Calculated properties

Q: What does transition-state theory with Eckart tunneling on r2SCAN-D4//ωB97X-D3(BJ) give for the gas-phase protolysis MnCp2 + HCOOH → Mn(HCOO)Cp + CpH (remark: the same calculation in ωB97M-V missed its lab check on rates; a ground state's spin is unsure)?
A: The common logarithm of the high-pressure limiting rate coefficient in cm³ molecule⁻¹ s⁻¹ at 100 °C is -10.5, the common logarithm of the high-pressure limiting rate coefficient in cm³ molecule⁻¹ s⁻¹ at 200 °C is -11.3, the common logarithm of the high-pressure limiting rate coefficient in cm³ molecule⁻¹ s⁻¹ at 300 °C is -11.8 and the common logarithm of the high-pressure limiting rate coefficient in cm³ molecule⁻¹ s⁻¹ at 400 °C is -12.2.